First-principles data

When Ba3Al2Si3 (R32) is calculated with DFT (r2SCAN), the main component V_zz of the aluminum EFG tensor is 3.21 10²¹ V/m², the EFG asymmetry parameter η at Al is 0.00 and the ²⁷Al nuclear quadrupole coupling constant C_Q is 11.37 MHz. When Ba3Pt4Al2 (P-62m) is calculated with DFT (r2SCAN), the main component V_zz of the aluminum EFG tensor is 3.58 10²¹ V/m², the EFG asymmetry parameter η at Al is 0.00 and the ²⁷Al nuclear quadrupole coupling constant C_Q is 12.71 MHz.